First-principles data

HSE06 on r2SCAN geometries predicts that an In atom (bonded to 5 O; to 6 O without the defect; 2.85 Å from the defect) at interstitial H (charge -1; as a hydroxyl; nearest metals Ga at 2.5 Å, In at 2.6 Å, In at 2.9 Å, Ga at 2.9 Å and In at 3.0 Å) in amorphous InGaZnO4 of low density (5.24 g/cm³) (remark: such values missed their lab check, which had only other elements; a learned potential made the glass; metals trap two of the electrons, and in HSE06 such forms are almost never as stable as charge +1; includes a lasting rearrangement of the glass) has a ¹¹⁵In NMR quadrupolar coupling parameter C_Q of 159 MHz.